GGA-PBEsol predicts that MgCo6Ga6 [P6/mmm] has a lattice constant a of 4.917 Å, a lattice constant c of 7.938 Å, a density of 7.954 g/cm³ and a mean distance to the nearest neighbour of 2.463 Å. PET-OMat-S (machine-learned potential) predicts that Pt4SiGe3 [Pm] has a volume of 16 Å³ per atom.